First-principles data

Crystal & Space group & Case & Functional & Result & lab value \\
\hline
tetragonal Sn$_{2}$HgMgP$_{4}$ & I-4 & - & HSEsol & computed least direct gap 1.35 eV; density 4.96 g/cm³; energy above competing phases 39 meV/atom & - \\
rhombohedral Ga$_{4}$HgAs$_{4}$Se & R3m & - & r2SCAN+rVV10 & formation energy -0.40 eV/atom & - \\
tetragonal AlAg$_{2}$BSe$_{4}$ & I-4 & - & AMSET without the carriers' screening of phonons (r2SCAN's bands fitted to HSE06's, with spin-orbit coupling) & Seebeck coefficient with 10¹⁹ electrons per cm³ at 900 K by AMSET -218 μV/K; rate at which polar phonons scatter electrons in the pure crystal at 900 K 95.5 per ps & - \\
trigonal In$_{2}$Cu$_{3}$ & P-3m1 & - & r2SCAN & magnetic moment 0.00 μB/atom & - \\
Sr2AsBr & R-3m & - & r2SCAN+rVV10 & shear modulus 21 GPa; Young's modulus 51 GPa & - \\
monoclinic Li$_{2}$PbO$_{3}$ (lithium metaplumbate) & C2/c & - & HSE06 & magnetic moment 0.00 μB/atom & - \\
orthorhombic Fe$_{3}$Sr$_{2}$O$_{3}$Se$_{2}$ & Pbam & - & r2SCAN & formation energy -1.72 eV/atom & - \\
Th5Sc3 & P4/mmm & - & r2SCAN & density 9.07 g/cm³; energy above competing phases 50 meV/atom; cohesive energy 5.17 eV/atom; states at Fermi level 1.28 per eV per atom & - \\
monoclinic BiSnPt$_{2}$Ba & P2$_{1}$/m & (010) surface & r2SCAN & work function 3.68 eV & - \\
trigonal TiLi$_{2}$As$_{2}$ & P-3m1 & - & r2SCAN+rVV10, from the Fermi surface & mean plasma frequency 2.11 eV & - \\
wurtzite-derived Mg$_{2}$SbN$_{3}$ & Cmc2$_{1}$ & temperature: 300, mass of: Sb, mass: 28.1 & Boltzmann equation in the hybrid HSE06, with Sb's mass set to 28.1 & mean lattice thermal conductivity at 300 K by the Boltzmann equation in HSE06, with one element's mass changed 62.29 W/(m K); lattice thermal conductivity in its best direction at 300 K by the Boltzmann equation in HSE06, with one element's mass changed 70.49 W/(m K); lattice thermal conductivity in its worst direction at 300 K by the Boltzmann equation in HSE06, with one element's mass changed 54.97 W/(m K); ratio of the best direction's lattice thermal conductivity to the worst's at 300 K by the Boltzmann equation in HSE06, with one element's mass changed 1.28; mean lattice thermal conductivity with one isotope of each element at 300 K by the Boltzmann equation in HSE06, with one element's mass changed 66.26 W/(m K); mean width of the phonons, as a share of their frequency, at 300 K by the Boltzmann equation in HSE06, with one element's mass changed 0.43 % & - \\
hexagonal Ga$_{3}$Co$_{2}$Ti$_{3}$ & P-62m & - & r2SCAN & density 6.87 g/cm³; energy above competing phases 42 meV/atom; cohesive energy 4.48 eV/atom; states at Fermi level 0.44 per eV per atom & - \\
epsilon-cobalt & P4$_{1}$32 & - & r2SCAN & largest atomic moment 1.97 μB; magnetisation 1.94 T; size of the spin polarisation at Fermi level 68 %; lead of parallel spins over the best other order 269 meV per magnetic atom & Co (P63/mmc): saturation magnetisation = 1.79 T (298 K); Co (phase not stated): ordered moment = 1.71 μB (for Co, spin moment, 3d plus 4s, neutron diffraction) \\
YAg & Pm-3m & - & isotropic Eliashberg theory in r2SCAN & superconducting temperature by isotropic Eliashberg theory in r2SCAN, with any correction for spin-orbit coupling 0.0 K & - \\
orthorhombic InAsO$_{3}$ & Pnma & - & r2SCAN & density 6.30 g/cm³; energy above competing phases 43 meV/atom; cohesive energy 4.27 eV/atom & - \\
tetragonal GaSiO$_{3}$ & I4$_{1}$/a & - & r2SCAN & density 3.18 g/cm³; energy above competing phases 129 meV/atom; cohesive energy 5.60 eV/atom & - \\